Computed values

| Crystal | Theory | Nearest-neighbor C-H distance [angstrom] | Longest C–H bond distance [angstrom] | Nearest-neighbor C-N distance [angstrom] | Longest C–N bond distance [angstrom] | C-C distance [Å] |
|---|---|---|---|---|---|---|
| gaseous CH3N(CH3)CHCHN(CH3)CH3 | PBE0-D3(BJ) | 1.080 | 1.10 | 1.400 | 1.44 | 1.34 |